Simulation summary

## orthorhombic Au3Ag4 (Immm, No. 71)
PBEsol results
θ_D from elastic constants: 204.7 K